First-principles data

| formula | case | functional | remark | result |
|---|---|---|---|---|
| free-standing (110) slab of tetragonal (P42/nmc) HfO2 with 6 cation layers | each surface loses 2 O per 26 Å² cell and gains 2 F per O lost, hkl referred to a 3.6 × 3.6 × 5.2 Å cell | r2SCAN on r2SCAN+rVV10 geometries | not checked against measurements; it may have no barrier to the lower form; only metastable | surface energy (mean of both faces, relative to the crystal and free HF and H2O at 0 K) -1.6 J/m²; relative energy (references: monoclinic P21/c bulk, free HF and free H2O, 0 K) -278.5 meV per cation; magnitude of the vacuum-level step across the film 0.00 eV |
| free-standing (001) slab of monoclinic (P21/c) ZrO2 with 6 cation layers | each surface carrying 4 added H2O per 27 Å² | HSE06 on r2SCAN+rVV10 geometries | the same calculation in r2SCAN+rVV10 missed its lab check | surface energy (mean of both faces, relative to the crystal and free H2O at 0 K) -0.7 J/m²; E_ads per H2O on the clean slab (negative if exothermic) -0.904 eV |